{"formula": "WMoS4", "sg": "Pm", "case": "+2.25% biaxial strain in the (001) plane", "xc": "DFT (LDA)", "effective mass of electrons [mₑ]": 0.56}
{"formula": "Zn₂SnGeO₆", "sg": "#146", "case": "+2.25% biaxial strain in the (0001) plane, other dimensions held", "xc": "DFT-PBEsol", "effective mass of electrons [mₑ]": 0.18}